{"compound": "K3Cl2Br", "space_group": "No. 164", "method": "r2SCAN", "formation energy [eV per atom]": -2.17}
{"compound": "GaZnCoAg", "space_group": "No. 216", "method": "PBEsol", "bulk modulus [GPa]": 144}
{"compound": "CdPd6Hf", "space_group": "No. 123", "method": "r2SCAN", "volume [Å³ per atom]": 15.9}
{"compound": "Y6C2NO3", "space_group": "No. 12", "system": "at 4 GPa", "method": "PBEsol", "remark": "without LO-TO splitting", "highest zone-center phonon frequency [cm⁻¹]": 570}
{"compound": "ordered GeSe0.5Te0.5", "space_group": "No. 160", "system": "ε_[1-100] = +1.5%, uniaxial", "method": "HSE06", "theoretical band gap [eV]": 0.48}
{"compound": "InB4NAs4", "space_group": "No. 160", "method": "vdW-DF", "theoretical smallest direct gap [eV]": 0.490}
{"compound": "Ba2Sb2S5", "space_group": "No. 14", "method": "PBEsol", "mean electron effective mass [electron masses]": 0.53}
{"compound": "GaCuMg4", "space_group": "No. 97", "system": "+1.5% equibiaxial strain in (100)", "method": "HSE03", "volume [Å³ per atom]": 19.6}
{"compound": "ordered Sn0.625Si0.375", "space_group": "No. 215", "method": "PBEsol", "lowest optical phonon at the zone centre (negative if imaginary) [cm⁻¹]": 49.38}
{"compound": "Ir4NiCo", "space_group": "No. 123", "method": "TM", "net magnetic moment [μB per atom]": 0.21}
{"compound": "Ti4Si3Pd", "space_group": "No. 123", "method": "r2SCAN+SOC", "density of states within about 0.2 eV of the Fermi level [states/eV per atom]": 0.647}
{"compound": "PbZn3S4", "space_group": "P-43m", "method": "optB88-vdW", "theoretical band gap [eV]": 0.65}
{"compound": "stannite ZnCu2GeSe4", "space_group": "No. 121", "system": "ε_[100] = -3.6%, uniaxial", "method": "HSE06", "theoretical band gap [eV]": 0.84, "observed": "unstrained ZnCu2GeSe4 (tetragonal): band gap = 1.63 eV"}
{"compound": "SnSi5", "space_group": "No. 156", "system": "+1.5% equibiaxial strain in (0001)", "method": "SCAN", "volume [Å³ per atom]": 22.7}
{"compound": "Cu3Ni2Sr", "space_group": "No. 191", "method": "LAK", "remark": "doubtful", "density of states within about 0.2 eV of the Fermi level [states/eV per atom]": 0.535}
{"compound": "ordered Cd0.75Hg0.25Te", "space_group": "No. 160", "system": "ε_[1-100] = +2.25%, uniaxial", "method": "evGW0@r2SCAN", "theoretical band gap [eV]": 0.89, "observed": "Cd0.75Hg0.25Te (alloy, F-43m): optical gap = 1.03 eV (film, electrodeposited, annealed at 300 C, optical absorption)"}
{"compound": "Zn2SiO4", "space_group": "No. 121", "method": "PBEsol", "formation energy [eV per atom]": -2.06, "observed": "Zn2SiO4 (R-3): formation enthalpy = -1636.7 kJ/mol (298 K)"}
{"compound": "zincblende MgSe", "system": "-2.25% biaxial (110) strain at constant perpendicular cell length", "method": "MS1", "energy relative to the unstrained cell [meV/atom]": 10.06, "mean in-plane stress, positive in tension [GPa]": -2.762}
{"compound": "MoHfGe4", "space_group": "No. 12", "method": "PBEsol", "lowest optical phonon at the zone centre (negative if imaginary) [cm⁻¹]": 127.4}
{"compound": "AlBiS3", "space_group": "No. 11", "method": "PBEsol", "volume [Å³ per atom]": 23.0}
{"compound": "BiScOS2", "space_group": "No. 46", "method": "PBEsol", "remark": "without LO-TO splitting", "highest zone-center phonon frequency [cm⁻¹]": 554}
{"compound": "Ni4CuRh3", "space_group": "No. 123", "method": "MACE-MPA-0 (machine-learned potential)", "bulk modulus [GPa]": 200}
{"compound": "ordered Cs0.4Li0.6I", "space_group": "No. 12", "method": "N12-SX", "theoretical smallest direct gap [eV]": 4.963}
{"compound": "AlAuHf", "space_group": "No. 216", "system": "+1% equibiaxial strain in (001)", "method": "PET-OMAD-S (machine-learned potential)", "energy relative to the unstrained cell [meV/atom]": 2.619, "mean in-plane stress, positive in tension [GPa]": 2.100}